With PBEsol, we obtain for L12 TaCo3 (Pm-3m) (+1.5% biaxial strain in the (110) plane, other dimensions held) an average nearest-neighbor distance ⟨d<sub>NN</sub>⟩ of 2.543 Å, a shortest Ta–X distance (X in the first shell) of 2.543 Å and a largest Ta–ligand distance in the first coordination shell of 2.582 Å. With PBE, we obtain for Ga<sub>2</sub>AlAs<sub>3</sub> (I-4m2) (+3% biaxial strain in the (001) plane, other dimensions held) an average nearest-neighbor distance ⟨d<sub>NN</sub>⟩ of 2.534 Å, a shortest As–X distance (X in the first shell) of 2.529 Å and a largest As–ligand distance in the first coordination shell of 2.543 Å. With PBEsol, we obtain for ScPtSb (F-43m) (on the lattice of YPtSb) an average nearest-neighbor distance ⟨d<sub>NN</sub>⟩ of 2.828 Å and a ⟨d⟩ from the Sc site to its 4 NNs of 2.828 Å. Calculations on Co<sub>2</sub>Ni<sub>3</sub>Si<sub>10</sub> (I4/mmm) (-2.25% biaxial strain in the (001) plane, other dimensions held) with PBEsol yield an average nearest-neighbor distance ⟨d<sub>NN</sub>⟩ of 2.266 Å, a shortest Si–X distance (X in the first shell) of 2.256 Å and a largest Si–ligand distance in the first coordination shell of 2.706 Å. With PBE, we obtain for orthorhombic tridymite (silica) (C222<sub>1</sub>) (+1.12% shear strain between [001] and [010]) an average nearest-neighbor distance ⟨d<sub>NN</sub>⟩ of 1.631 Å, a shortest O–X distance (X in the first shell) of 1.625 Å and a largest O–ligand distance in the first coordination shell of 1.638 Å. With PBE, we obtain for Sc3GaN4 (P3m1) (on the lattice of In3GaN4) an average nearest-neighbor distance ⟨d<sub>NN</sub>⟩ of 2.102 Å and a ⟨d⟩ from the Sc site to its 4 NNs of 2.147 Å. Calculations on MoReS<sub>2</sub>Se<sub>2</sub> (P-6m2) (+1.5% uniaxial strain along [11-20], other dimensions held) with PBE+D3(BJ) yield an average nearest-neighbor distance ⟨d<sub>NN</sub>⟩ of 2.465 Å, a shortest Mo–X distance (X in the first shell) of 2.402 Å and a largest Mo–ligand distance in the first coordination shell of 2.412 Å. Calculations on HfMo<sub>2</sub>Cr (P2/m) (+2.25% shear strain between [010] and [100]) with PBEsol yield an average nearest-neighbor distance ⟨d<sub>NN</sub>⟩ of 2.634 Å, a shortest Mo–X distance (X in the first shell) of 2.613 Å and a largest Mo–ligand distance in the first coordination shell of 3.289 Å. Calculations on YScInN<sub>3</sub> (C2/m) (+2.25% shear strain between [010] and [001]) with r2SCAN yield an average nearest-neighbor distance ⟨d<sub>NN</sub>⟩ of 2.287 Å, a shortest Sc–X distance (X in the first shell) of 2.249 Å and a largest Sc–ligand distance in the first coordination shell of 2.381 Å. Calculations on MnRhNiSn (F-43m) (+3% biaxial strain in the (111) plane, other dimensions held) with PBEsol yield an average nearest-neighbor distance ⟨d<sub>NN</sub>⟩ of 2.633 Å, a shortest Ni–X distance (X in the first shell) of 2.618 Å and a largest Ni–ligand distance in the first coordination shell of 2.727 Å. Calculations on indium monotelluride (P-6m2) (on the lattice of InSe) with PBE+D3(BJ) yield an average nearest-neighbor distance ⟨d<sub>NN</sub>⟩ of 2.724 Å and a ⟨d⟩ from the Te site to its 3 NNs of 2.770 Å. Calculations on KScZr<sub>2</sub>O<sub>6</sub> (Amm2) (on the lattice of KScRu2O6) with PBE yield an average nearest-neighbor distance ⟨d<sub>NN</sub>⟩ of 2.016 Å and a ⟨d⟩ from the Zr site to its 6 NNs of 2.008 Å.